PBEsol predicts that Be2C in Fm-3m (+2.4% biaxial strain in the (110) plane, other dimensions held) has a mean nearest-neighbour (NN) spacing of 1.881 Å, a smallest first-neighbour distance of beryllium of 1.881 Å and a longest Be bond length in the first coordination shell of 1.916 Å.
PBE gives Y₂CrMnO₆ in P6̄m2, no. 187 (+2.4% biaxial strain in the (10-10) plane, other dimensions held) a mean nearest-neighbour (NN) spacing of 2.042 Å, a smallest first-neighbour distance of yttrium of 2.296 Å and a longest Y bond length in the first coordination shell of 2.329 Å.
PBE gives CsMn2B2 in I4/mmm (on the lattice of CsMn2P2) a mean nearest-neighbour (NN) spacing of 2.376 Å and a B-site bond length averaged over the 4 nearest neighbours of 2.017 Å.
PBEsol gives Y₂NP in R3̄m, no. 166 (+1.6% uniaxial strain along [1-100], other dimensions held) a mean nearest-neighbour (NN) spacing of 2.563 Å, a smallest first-neighbour distance of yttrium of 2.502 Å and a longest Y bond length in the first coordination shell of 2.748 Å.
PBE gives ZrVN2 in Pmmm (+2.25% shear strain between [001] and [010]) a mean nearest-neighbour (NN) spacing of 2.205 Å, a smallest first-neighbour distance of zirconium of 2.205 Å and a longest Zr bond length in the first coordination shell of 2.222 Å.
PBE predicts that Ta4WVC6 in P3m1 (on the lattice of Ta4WZrC6) has a mean nearest-neighbour (NN) spacing of 2.234 Å and a V-site bond length averaged over the 6 nearest neighbours of 2.203 Å.
LDA gives Ba₂BiTaO₆ in I4/m, no. 87 (on the lattice of Sr2BiTaO6) a mean nearest-neighbour (NN) spacing of 2.126 Å and a Ba-site bond length averaged over the 4 nearest neighbours of 2.646 Å.
PBE predicts that SrCaZrTiO₆ in P4/n, no. 85 (+2.4% uniaxial strain along [110], other dimensions held) has a mean nearest-neighbour (NN) spacing of 2.108 Å, a smallest first-neighbour distance of strontium of 2.614 Å and a longest Sr bond length in the first coordination shell of 2.845 Å.
PBE+D3(BJ) gives mitrofanovite Pt₃Te₄ (+1.6% biaxial strain in the (0001) plane, other dimensions held) a mean nearest-neighbour (NN) spacing of 2.669 Å, a smallest first-neighbour distance of tellurium of 2.636 Å and a longest Te bond length in the first coordination shell of 2.713 Å.
PBE gives Nb₃CN₂ in Pmmn, no. 59 (-3% biaxial strain in the (001) plane, other dimensions held) a mean nearest-neighbour (NN) spacing of 2.151 Å, a smallest first-neighbour distance of carbon of 2.149 Å and a longest C bond length in the first coordination shell of 2.169 Å.
PBEsol gives GaAl2P3 in P3m1 (on the lattice of GaAl2As3) a mean nearest-neighbour (NN) spacing of 2.455 Å and a P-site bond length averaged over the 4 nearest neighbours of 2.457 Å.
PBEsol predicts that ordered Mo₀.₅W₀.₅O₃ in P4mm, no. 99 (+3% uniaxial strain along [100], other dimensions held) has a mean nearest-neighbour (NN) spacing of 1.819 Å and a longest O bond length in the first coordination shell of 1.917 Å.
PBE gives YSeH in P-6m2 (+1.5% biaxial strain in the (0001) plane, other dimensions held) a mean nearest-neighbour (NN) spacing of 2.497 Å, a smallest first-neighbour distance of yttrium of 2.252 Å and a longest Y bond length in the first coordination shell of 2.252 Å.
r2SCAN+D3(BJ) gives TiSn2SSe5 in P3m1 (+1.5% uniaxial strain along [11-20]) (remark: doubtful: the cells may differ in a second way, such as a distortion that only some of them made, so their differences needn't come from the stated change) a mean nearest-neighbour (NN) spacing of 2.622 Å and a smallest first-neighbour distance of selenium of 2.572 Å.
PBEsol predicts that BiBa2NbO6 in P4/mmm (on the lattice of YBa2NbO6) has a mean nearest-neighbour (NN) spacing of 2.220 Å and a Bi-site bond length averaged over the 6 nearest neighbours of 2.174 Å.
PBEsol gives ZnC₆ in P6/mmm, no. 191 (on the lattice of AgC6) a mean nearest-neighbour (NN) spacing of 1.687 Å and a Zn-site bond length averaged over the 12 nearest neighbours of 3.311 Å.
PBEsol gives Ba₂SrZr₃O₉ in P4/mmm, no. 123 (on the lattice of Ba2SrTi3O9) a mean nearest-neighbour (NN) spacing of 2.134 Å and a Zr-site bond length averaged over the 6 nearest neighbours of 1.978 Å.
PBE predicts that HfZr₂TiO₈ in Pm, no. 6 (+1.2% shear strain between [010] and [100]) has a mean nearest-neighbour (NN) spacing of 2.055 Å and a smallest first-neighbour distance of titanium of 1.945 Å.
r2SCAN gives wurtzite InSb (+1.5% uniaxial strain along [1-100], other dimensions held) a mean nearest-neighbour (NN) spacing of 2.851 Å, a smallest first-neighbour distance of indium of 2.851 Å and a longest In bond length in the first coordination shell of 2.858 Å.
r2SCAN gives C15 SrPd₂ in Fd3̄m, no. 227 (on the lattice of CaPd2) a mean nearest-neighbour (NN) spacing of 2.872 Å and a Sr-site bond length averaged over the 16 nearest neighbours of 3.219 Å.
PBEsol gives NaCl in Fm3̄m, no. 225 (on the lattice of NaBr) a mean nearest-neighbour (NN) spacing of 2.967 Å and a Cl-site bond length averaged over the 6 nearest neighbours of 2.967 Å.
PBE predicts that Na2Hf3Cl8 in R-3m (on the lattice of Na2Ti3Cl8) has a mean nearest-neighbour (NN) spacing of 2.633 Å and a Hf-site bond length averaged over the 6 nearest neighbours of 2.614 Å.
PBE predicts that Nb3MoCo12 in P4/mmm (+2% biaxial strain in the (001) plane, other dimensions held) has a mean nearest-neighbour (NN) spacing of 2.566 Å, a smallest first-neighbour distance of molybdenum of 2.550 Å and a longest Mo bond length in the first coordination shell of 2.573 Å.
PBE gives rock-salt BaSe in Fm-3m (+2.4% biaxial strain in the (001) plane, other dimensions held) a mean nearest-neighbour (NN) spacing of 3.336 Å, a smallest first-neighbour distance of selenium of 3.336 Å and a longest Se bond length in the first coordination shell of 3.416 Å.